DFT results

* amorphous InZnO_x (In/Zn = 1/2), In atom (with a share of the trapped electrons; neighbours O at 2.13, 2.14 and 2.16 Å; nearest metal Zn at 2.72 Å; 1.57 Å from the defect) at an O vacancy with one H 2.5 Å away (charge -1; as H on metal; the missing O was bonded to 1 In and 3 Zn; the metals nearest to the vacant site are In at 1.6 Å, Zn at 1.8 Å, Zn at 1.8 Å, Zn at 2.1 Å and In at 3.4 Å): LAK on r²SCAN geometries (remark: such values missed their lab check, which had only other elements; a learned potential made the glass; it may ionize in a larger cell; metals trap two of the electrons, and in HSE06 such forms are almost never as stable as charge +1) ¹¹⁵In nuclear quadrupole coupling constant (C_Q) 166 MHz, EFG asymmetry parameter η 0.82
* amorphous InGaZnO4 quenched at 270 K/ps, In atom (bonded to 5 O; 3.63 Å from the defect) at an O vacancy with one H 2.3 Å away (charge -1; as H on metal; the missing O was bonded to 2 In and 2 Zn; the metals nearest to the vacant site are Zn at 1.6 Å, In at 1.8 Å, Zn at 1.9 Å, In at 2.3 Å and Ga at 3.4 Å): DFT (r2SCAN) (remark: such values missed their lab check, which had only other elements; a learned potential made the glass; it may ionize in a larger cell; metals trap two of the electrons, and in HSE06 such forms are almost never as stable as charge +1) ¹¹⁵In nuclear quadrupole coupling constant (C_Q) -233 MHz, EFG asymmetry parameter η 0.68